CdMgS2(11-20) (P3m1), 4.1 Å film
functional: PBEsol
ionization potential (IP): 6.47 eV

NaFeAs(100) (P4/nmm), 3.9 Å film
functional: PBE
computed band gap Eg: 0.00 eV

Cd2SbPO6, ultrathin sheet
functional: PBEsol
computed band gap Eg: 0.50 eV

YSi2TaO8 (I-4m2)
functional: PBE
cell length a: 6.727 Å
lattice parameter c: 5.987 Å
density: 5.565 g cm⁻³
mean distance to the closest neighbouring atom: 1.732 Å
average distance d_avg from Si to the 4 nearest atoms: 1.645 Å